orthorhombic titanium monosilicide (space group Pnma, no. 62), P_i / r2SCAN / relaxation volume in a 192-site supercell: 17.0 Å3 / minimum interatomic distance between the defect atom and Ti: 2.27 Å / Bader charge on the P point-defect atom: -1.63 e
amorphous Ga2O3, Ga atom (neighbours O at 1.85, 1.89, 1.91 and 2.28 Å; H at 1.59 Å; nearest metal Ga at 2.91 Å; 1.59 Å from the defect) at an O vacancy holding one H (charge +1; as H on metal; the missing O was bonded to 3 Ga; nearest metals Ga at 1.8 Å, Ga at 2.0 Å, Ga at 2.3 Å, Ga at 3.1 Å and Ga at 3.2 Å) / HSE06 ΔSCF on r²SCAN geometries (remark: not checked against measurements; a learned potential made the glass; without the cell's charged background, about 0.2 eV higher per unit of positive charge) / Ga 2p XPS binding energy shift vs. the mean over Ga atoms in the defect-free film: -0.38 eV
cubic nickel monoaluminide (space group Pm-3m, no. 221), Pt impurity, element-rich limits at μi = μi(pure element) or where a vacancy formation energy reaches zero, other compounds neglected / r2SCAN (remark: this method missed its lab check) / activation energy for Ni-vacancy-mediated diffusion at equilibrium under Ni-rich conditions, referenced to the most stable site: 4.02 eV / activation energy for Ni-vacancy-mediated diffusion at equilibrium under Al-rich conditions, referenced to the most stable site: 2.95 eV
H interstitial in amorphous In-Ga-Zn-O (In:Ga:Zn = 1:3:2), sample #8, 168 atoms / r2SCAN (remark: a learned potential made the glass; not checked against measurements; the RPA puts such levels lower in energy) / (+1/-1) transition level below the conduction band minimum (most stable site for each charge state, hydride only for charge -1): -0.75 eV / defect level +1/-1 below EC (positive = below the CBM), with each charge state at its minimum-energy site: -0.24 eV
melt-quenched amorphous InGaZnO4 (quench rate 3 K/ps), In atom (bonded to 5 O; 3.61 Å from the defect) at an O vacancy holding one H (charge -1; as H on metal; the missing O was bonded to 2 Ga and 2 Zn; nearest metals Zn at 1.3 Å, Zn at 1.6 Å, Ga at 2.3 Å, In at 2.8 Å and Ga at 3.2 Å) / r2SCAN (remark: such values missed their lab check, which had only other elements; a learned potential made the glass; it may ionize in a larger cell; metals trap two of the electrons, and in HSE06 such forms are almost never as stable as charge +1) / indium-115 quadrupolar coupling C_Q: 217 MHz / electric-field-gradient (EFG) asymmetry η: 0.54
a-Si3N4 with an areal density of 4.3 per nm² for NH2 and 4.3 per nm² for NH, reaction N-H* + SiPh(OMe)3 → N-SiPh(OMe)2* + MeOH (SiPh(OMe)3 = trimethoxy(phenyl)silane), 1.16 nm² of surface per supercell / optB88-vdW//r²SCAN+rVV10 (remark: r2SCAN+rVV10 missed its lab check on barriers; its edge-sharing tetrahedra may be unusually reactive; one patch of a glass that a learned potential made; the slab has a lower form) / energy of the transition state with respect to the separated reactants: 0.19 eV
Si in place of one N atom 0.8 Å below the N-terminated ε-TaN(10-11) surface, Si does not stay on-site when relaxed / RPBE on rescaled rev-vdW-DF2 geometries (remark: the same calculation in rev-vdW-DF2 missed its lab check on pure metals) / substitution energy (Si taken from solid Si, N returned to gaseous NH3 minus 3/2 H2): 1.05 eV / segregation energy relative to the equivalent site 4.8 Å below the surface (negative if this site is favored): -3.88 eV
Ge-doped wurtzite AlN with Ge on 6.25% of cation sites and charge-compensating vacancies on 2.08% of cation sites, fully relaxed, single Al44Ge3N48 SQS / HSE06 (remark: the same calculation in r2SCAN+rVV10 missed its lab check) / electromechanical coupling coefficient k_t²: 7.3 %